{"formula": "AgCu6(110) slab", "sg": "Immm, #71", "case": "4.2 Å film", "xc": "HSE06 hybrid DFT", "computed E_g [eV]": 0.00}
{"formula": "Ti6Pb2O(10-10) slab", "sg": "P-3m1, #164", "case": "10.3 Å film", "xc": "GGA-PBEsol", "work function φ [eV]": 4.08}
{"formula": "Sn3Ge12Si", "sg": "P3m1, #156", "xc": "r2SCAN meta-GGA", "unit cell dimension a [angstrom]": 4.115, "cell length c [angstrom]": 27.10}
{"formula": "C16N8H48Br3Cl", "sg": "P1, #1", "xc": "r2SCAN meta-GGA", "remark": "doubtful", "direction-averaged hole mass m_h (harmonic mean) [m_e]": 5.404}